Task: estimate the r2SCAN+U+rVV10 result for Mo$_2$NCl$_8$ (space group #13).
Answer: elastic tensor component C$_{46}$ -0.9 GPa

Q: What does r2SCAN meta-GGA give for Ta4C3 (space group C2/m)?
A: The Drude plasma energy ħΩ_p is 4.48 eV, the Fermi velocity v$_F$ (rms) is 5.35 ×10⁵ m/s, the λ × ρ$_0$ is 14.1 ×10⁻¹⁶ Ω m², the plasma frequency along the direction where it is lowest is 3.69 eV, the maximum plasma frequency is 5.23 eV and the ρλ product along the best axis is 10.3 ×10⁻¹⁶ Ω m².

Q: What does r2SCAN+U shifted to the HSE06 gap give for TlU$_3$O$_9$ (space group #65)?
A: The optical absorption edge at 1 μm⁻¹ (direct transitions only) is 4.09 eV, the theoretical excess of the optical onset over the energy gap is 1.29 eV, the optical absorption edge at 10 μm⁻¹ (direct transitions only) is 4.23 eV, the direct optical absorption coefficient α at λ = 589 nm is 0.00 per μm and the theoretical maximum power conversion efficiency of a 0.5 μm thick solar cell from direct absorption is 1.2 %.

Q: What does r2SCAN+rVV10 give for Rb$_2$YUTe$_4$ (space group #10)?
A: The hole mass along the b-axis is 1.1 mₑ.